Simulation summary

Within r²SCAN ΔSCF on r²SCAN+rVV10 geometries, a surface Si atom (bonded to 3 N, and to Cl of the adsorbate; 0.3 Å below the adsorbate-free surface's top heavy atom) beside reacted SiHCl3 (split into Cl2HSi (on N and Si) and Cl (on Si)) on pristine (0001) facet of β-phase Si3N4 (surface coverage 0.67 nm⁻²) (remark: its lab check passed, but had no case like this; the surface is metastable, as it has a lower form; other products may be lower) is found to have a Si 2p3/2 core ionization energy (relative to the vacuum level of the surface with no adsorbate, calibrated using one experimental peak) of 107.32 eV, a Si 2p3/2 binding energy shift relative to the substrate peak of 0.51 eV, an initial-state contribution to the substrate-referenced silicon 2p3/2 binding-energy shift of 0.56 eV and a ΔBE_final(Si 2p3/2) vs. substrate peak of -0.05 eV.

A surface Si atom (bonded to 3 Si, and to Ti of the adsorbate; 0.4 Å below the adsorbate-free surface's top heavy atom) beside intact adsorbed TiI4 on clean Si(100)-p(2×2) with buckled dimers (surface coverage 0.85 nm⁻²) was studied in HSE06 ΔSCF on r²SCAN+rVV10 geometries (remark: its lab check passed, but had no case like this; at best metastable, as a reacted form is lower; less sure, as electrons probably drifted into a level that the hole pulls down), where its Si 2p3/2 core ionization energy (relative to the vacuum level of the surface with no adsorbate, calibrated using one experimental peak) equals 103.99 eV and its Si 2p3/2 binding energy shift relative to the substrate peak equals -0.30 eV.

A surface Si atom (bonded to Si and Ge, and to O of the adsorbate; 0.6 Å below the adsorbate-free surface's top heavy atom) beside reacted O3 (split into 3 × O (on Si)) on bare Si0.5Ge0.5(100), with buckled dimers (p(2×2)) (coverage 0.82 per nm²) was studied in PBEsol ΔSCF on r²SCAN+rVV10 geometries (remark: one random arrangement of the alloy; other products may be lower; less sure, as electrons probably drifted into a level that the hole pulls down), where its Si 2p3/2 core ionization energy (relative to the vacuum level of the surface with no adsorbate, calibrated using one experimental peak) equals 105.30 eV and its Si 2p3/2 binding energy shift relative to the substrate peak equals 1.01 eV.

Within r²SCAN ΔSCF on r²SCAN+rVV10 geometries, a surface Si atom (bonded to 4 Ti and Si, and to Ta of the adsorbate; 0.1 Å above the adsorbate-free surface's top heavy atom) beside intact adsorbed Ta(NtBu)(NEt2)3 on bare C54-TiSi2(001) (coverage 0.64 per nm²) (remark: its lab check passed, but had no case like this; the thin slab distorts; the surface is metastable, as it has a lower form; partly dissociated, with a bond stretched by over 18%; at best metastable, as a reacted form is lower; a bond of the surface opens) is found to have a Si 2p3/2 core-level binding energy relative to EF (calibrated against one experimental peak) of 98.59 eV, a Si 2p3/2 binding energy shift relative to the substrate peak of -0.39 eV, an initial-state contribution to the substrate-referenced silicon 2p3/2 binding-energy shift of -0.29 eV and a ΔBE_final(Si 2p3/2) vs. substrate peak of -0.10 eV.